r²SCAN+rVV10 run on monoclinic ordered ZnSnSb₁.₅As₀.₅ in C2 finished: volume = 29.5 Å³ per atom
r²SCAN+rVV10 run on trigonal BeNH in P3̄m1 finished: net magnetic moment = 0.00 μB per atom